Computed values

dicobalt silicide [Pnma, orthorhombic], Al dopant on a Co site (site 2 of 2), 1/16 substitution by PBEsol => electronic DOS in a window of about ±0.4 eV centered on the Fermi energy 0.868 states/eV per atom, spin polarization P close to the Fermi level -9.15 %, M$_{tot}$ per cell 3.868 μB, largest local magnetic moment (spin contribution) 0.401 μB
In$_{8}$Sn$_{3}$ [C2/m, monoclinic] by HISS => electronic DOS in a window of about ±0.4 eV centered on the Fermi energy 0.392 states/eV per atom